According to TASK on r2SCAN geometries, P-4m2 GaAlAs2 with 3.4×10²⁰ Zn atoms/cm³ occupying 3.12% of the Ga positions (ordered alloy, periodic array of neutral dopants, at the undoped r2SCAN lattice, no spin-orbit coupling) (remark: the same calculation in HSE06 missed its lab check) has an optical mass for E ∥ c in the rigid-band model of the undoped crystal at matched hole density of 0.460 m_0 and an optical effective mass in the plane normal to c of the pure host with the Fermi level rigidly shifted to give the same hole density of 0.466 m_0.
At the LAK on r2SCAN geometries level, 4H-SiC (P63mc) with Be on 2.78% of the Si sites (1.3×10²¹ cm⁻³) (periodic array of neutral dopants, site beside 4 C (hexagonal), at the undoped r2SCAN lattice, site symmetry 3m, no spin-orbit coupling) (remark: the same calculation in HSE06 missed its lab check; another form is close in energy, and other methods may prefer it) shows an optical mass for E ∥ c in the rigid-band model of the undoped crystal at matched hole density of 1.06 m_0 and an optical effective mass in the plane normal to c of the pure host with the Fermi level rigidly shifted to give the same hole density of 1.15 m_0.